spinel CoFe2O4 (space group Fd-3m), start: r²SCAN+U
functional: G0W0 from r2SCAN+U
r²SCAN+U-based G₀W₀ fundamental band gap: 1.76 eV
spin-conserving E_g^dir (G0W0/r²SCAN+U): 2.78 eV
energy separation between spin-up and spin-down conduction band minima from single-shot GW on r2SCAN+U: 2.14 eV
valence band edge spin splitting (G0W0 on r2SCAN+U): 1.02 eV